Calculated properties

an optimally tuned hybrid (PBE-based) run on TeSe [P3₂21] finished: optimally tuned short-range exact-exchange fraction = 23.4 %, mean-square spread of the Wannier orbital chosen for optimal tuning = 3.78 Å²
an optimally tuned hybrid (PBE-based) run on α-titanium nitride bromide finished: optimally tuned short-range exact-exchange fraction = 39.7 %, mean-square spread of the Wannier orbital chosen for optimal tuning = 1.85 Å²
an optimally tuned hybrid (PBE-based) run on ZrAg₂Br₆ [P-31m] finished: optimally tuned short-range exact-exchange fraction = 41.7 %, mean-square spread of the Wannier orbital chosen for optimal tuning = 1.82 Å²
an optimally tuned hybrid (PBE-based) run on NbPdBiO₅ [Pm] finished: optimally tuned short-range exact-exchange fraction = 21.7 %, mean-square spread of the Wannier orbital chosen for optimal tuning = 1.22 Å²
an optimally tuned hybrid (PBE-based) run on RbI₂ [P-1] finished: optimally tuned short-range exact-exchange fraction = 61.7 %, mean-square spread of the Wannier orbital chosen for optimal tuning = 2.41 Å²
an optimally tuned hybrid (PBE-based) run on ZnMgSi₂O₆ [Pbcn] finished: optimally tuned short-range exact-exchange fraction = 34.8 %, mean-square spread of the Wannier orbital chosen for optimal tuning = 0.83 Å²
an optimally tuned hybrid (PBE-based) run on In₄CdI₂Br₄ [P4/mnc] finished: optimally tuned short-range exact-exchange fraction = 43.5 %, mean-square spread of the Wannier orbital chosen for optimal tuning = 2.67 Å²
an optimally tuned hybrid (PBE-based) run on BiRb₂H [Cmcm] finished: optimally tuned short-range exact-exchange fraction = 40.2 %, mean-square spread of the Wannier orbital chosen for optimal tuning = 4.20 Å²